Calculated properties

Compound	Space group	System	Theory	Remark	Surface energy [J/m²]
Na2TiO3	C2/c	(001) face, t_film = 7.5 Å	DFT-PBEsol	-	0.93
Cu2P	P4/nmm	(101) surface, 12.2 Å film	DFT (r2SCAN)	-	0.57
TiFe2Al5	I4/mmm	(100) face, t_film = 5.9 Å	MACE-MPA-0 (machine-learned potential)	-	1.77
CaY2Te3	P-3m1	(11-20) face, t_film = 4.4 Å	SevenNet-0 (machine-learned potential)	-	0.36
Ti6TaIn5	Cmmm	(010) face, t_film = 19.7 Å	OFR2	doubtful: it includes the strain energy of another functional's geometry	1.35
MgAlB4	P6/mmm	(11-20) surface, 4.5 Å film	PET-OMat-S (machine-learned potential)	-	2.39
GaAl4N2P3	I-4m2	(100) surface, 7.2 Å film	DFT (r2SCAN)	-	0.91
Mo2CoB2	Immm	(100) face, t_film = 6.3 Å	DFT-PBEsol	-	4.22
LiBeAs	P63mc	(11-20) surface, 9.6 Å film	rev-vdW-DF2	doubtful: it includes the strain energy of another functional's geometry	0.98
HgZn4S3Se2	Imm2	(100) face, t_film = 3.9 Å	HISS	doubtful: it includes the strain energy of another functional's geometry	0.31
NbRh	Pmma	(001) face, t_film = 14.4 Å	PET-OMat-S (machine-learned potential)	-	2.05
MnAu3	P63/mmc	(0001) face, t_film = 7.0 Å	PBEsol+SOC	not the ground state	1.13
CoGeTe	Pbca	(001) face, t_film = 5.5 Å	DFT-PBEsol	-	0.91
CdZnSeTe	Cc	(010) face, t_film = 8.6 Å	hybrid DFT (HSE06)	-	0.27
silver(II) fluoride (AgF2)	Pbcn	(010) face, t_film = 5.3 Å	r2SCAN+rVV10+SOC	doubtful: it includes the strain energy of another functional's geometry	0.83
Zr2Ge	I4/mmm	(100) surface, 7.8 Å film	PET-OMat-S (machine-learned potential)	-	1.66
HfSnS3Se	Imm2	(110) face, t_film = 5.2 Å	PET-OMAD-S (machine-learned potential)	-	0.42
ScAgF4	P21/c	(010) surface, 5.2 Å film	HISS	doubtful: it includes the strain energy of another functional's geometry	0.22
YIrBi	P-62m	(10-10) surface, 13.1 Å film	DFT (r2SCAN)	-	1.03
Hf2TiSiC4	P3m1	(11-20) face, t_film = 5.1 Å	vdW-DF3-opt1	doubtful: it includes the strain energy of another functional's geometry	1.97
Pt3B2	R-3c	(10-10) face, t_film = 3.4 Å	DFT-PBEsol	-	1.60
Au2Zn2In	I4/mmm	(101) face, t_film = 10.7 Å	PET-OMat-S (machine-learned potential)	-	0.67
CaAuSb	P63mc	(10-10) surface, 16.1 Å film	hybrid DFT (HSE06)	doubtful: it includes the strain energy of another functional's geometry	0.81
Rh5Pt2	I4/mmm	(101) face, t_film = 8.0 Å	r2SCAN+SOC	doubtful: it includes the strain energy of another functional's geometry	2.46